Calculated properties

manganese scandium nitride MnScN in P4/mmm, No. 123, neutral v_{N} defect by r²SCAN → net magnetic moment of the vacancy supercell relative to the pristine supercell -0.29 μB
potassium iridium oxide K24Ir8O33 in Fmm2, No. 42, neutral v_{O} defect by r²SCAN → net magnetic moment of the vacancy supercell relative to the pristine supercell 0.00 μB